Simulation summary

1. diamond cubic silicon (Fd-3m), Fe(Si), total magnetic moment 4 μB for q = 0 and 5 μB for q = -1: DFT-HSE06 (remark: the spin is unsure; such values missed their lab check) Franck–Condon energy E_FC in final charge state 0, from the ground-state geometry of initial charge state -1 0.08 eV, mean number of phonons emitted (Huang–Rhys factor) on relaxing in charge state 0 from the charge -1 geometry 3.9, effective vibrational quantum ħΩ at charge 0 along the generalized coordinate Q between charge states 0 and -1 20 meV, Franck–Condon energy E_FC in final charge state -1, from the ground-state geometry of initial charge state 0 0.09 eV, mean number of phonons emitted (Huang–Rhys factor) on relaxing in charge state -1 from the charge 0 geometry 4.4, effective vibrational quantum ħΩ at charge -1 along the generalized coordinate Q between charge states 0 and -1 20 meV